Hf3Ti3C2N4 in Cm, neutral point defect V_Hf (next to 3 C and 3 N), 36-atom cell, μ_i = μ_i(pure element) by optB88-vdW (remark: doubtful: it includes the strain energy of another functional's geometry) → formation energy 5.0 eV
ZnMn2Se4 in I41/amd, neutral Zn vacancy, 28-atom cell, from the pure elements by GGA-PBE → formation energy 0.9 eV
Zn2Hg2S3Se in Pmm2, neutral point defect S_Se, 32-atom cell, μ_i = μ_i(pure element) by GGA-PBE → formation energy 0.0 eV
CdSn5S6 in Pm, neutral point defect S_Sn (site 3 of 5), 24-atom cell, μ_i = μ_i(pure element) by LDA (remark: doubtful: it includes the strain energy of another functional's geometry) → formation energy 1.8 eV
ordered Sb2S1.5Te1.5 in P-1, neutral point defect V_Te (3-fold site), 30-atom cell, μ_i = μ_i(pure element) by LDA → formation energy 1.3 eV
Nb3S4 in P63/m, neutral point defect V_S (6-fold site), 28-atom cell, Nb-rich growth conditions by GGA-PBEsol (remark: doubtful: it includes the strain energy of another functional's geometry) → formation energy 1.3 eV
TaSiC2 in P3m1, neutral point defect H_i, 32-atom cell, μ_i = μ_i(pure element) by MACE-MPA-0 (machine-learned potential) → formation energy 0.3 eV
TaNbCN in R3m, neutral point defect C_N, 28-atom cell, μ_i = μ_i(pure element) by GGA-PBEsol → formation energy 1.1 eV
cubic gallium(III) nitride, neutral point defect H_i, 32-atom cell, N-rich growth conditions by AM05 (remark: doubtful: it includes the strain energy of another functional's geometry) → formation energy 2.8 eV
CuAl7 in Pmmm, neutral point defect B_i, 32-atom cell, Al-rich growth conditions by PBE+D4 (remark: doubtful: it includes the strain energy of another functional's geometry) → formation energy 1.2 eV
D019 WCo3 in P63/mmc, neutral B interstitial, 24-atom cell, W-rich by GGA-PBEsol → formation energy 0.9 eV
Li2ZnOSe in P4/mmm, neutral point defect V_O, 40-atom cell, μ_i = μ_i(pure element) by r²SCAN → formation energy 4.6 eV